According to LDA (VWN), Au<sub>5</sub>Ba (P6/mmm) has a theoretical energy band gap of 0.00 eV. In experiments on it, the band gap is 0 eV (a metal, no gap). At the DFT-PBEsol level, Ta<sub>4</sub>BaC<sub>6</sub> (P4/mmm) shows a volume per atom of 14.8 Å^3/atom. At the SevenNet-l3i5+D3(BJ) (machine-learned potential) level, BiCuO<sub>2</sub> (Pma2) (P = 5 GPa) (remark: doubtful: it relaxed to a cell whose proportions differ from the given one's by over 8%) shows a volume per atom of 13.6 Å^3/atom. According to DFT-r2SCAN, AlZn<sub>2</sub>LiSe<sub>4</sub> (I-4) has an isotropic shear modulus μ (Hill approximation) of 25.29 GPa, an E<sub>VRH</sub> of 65.58 GPa, a c<sub>11</sub> of 74.66 GPa, a c<sub>12</sub> of 43.81 GPa and a c<sub>13</sub> of 42.67 GPa. At the DFT-HSE06 level, LiCu2TaSeS3 (Imm2) shows a theoretical energy band gap of 2.79 eV. According to LAK, InAgSe<sub>2</sub> (P4<sub>2</sub>/m) (uniaxial strain ∥ [100]: +0.5%) has a harmonic average of the effective mass of holes over crystal directions of 1.071 mₑ. According to MACE-MPA-0 (machine-learned potential), RuMnV<sub>4</sub> (P4/mmm) has a lowest q = 0 optical phonon frequency ν<sub>opt</sub> (minus sign if imaginary) of 122.7 cm-1. According to DFT-HSE06, MnBa<sub>2</sub>SeO<sub>6</sub> (P4/mmm) (remark: not the ground state) has an enthalpy of formation of -1.81 eV/atom. At the HSE06+D3 level, C<sub>2</sub>MgN<sub>2</sub>Se<sub>2</sub> (P2<sub>1</sub>/c) shows a length of lattice vector a of 5.567 angstrom, a b-axis lattice constant of 4.014 angstrom, a cell length c of 12.91 angstrom, a crystallographic density D<sub>x</sub> of 2.700 g/cm3, an average nearest-neighbor distance ⟨d<sub>NN</sub>⟩ of 1.470 angstrom and a conventional-cell β of 92.29 degrees. At the HSE06+D3 level, Al<sub>2</sub>TeS<sub>4</sub> (C2/m) (sheared by +4.5% between the [010] and [100] axes) shows an electron band mass of 0.42 mₑ. According to rVV10, NiCa<sub>2</sub>O<sub>3</sub>Br (P4/nmm) has a lowest q = 0 optical phonon frequency ν<sub>opt</sub> (minus sign if imaginary) of 45.92 cm-1. At the MACE-MPA-0 (machine-learned potential) level, In<sub>4</sub>B<sub>2</sub>N<sub>3</sub>As<sub>3</sub> (P3m1) (remark: doubtful: it relaxed to a cell whose proportions differ from the given one's by over 8%) shows a volume per atom of 18.6 Å^3/atom.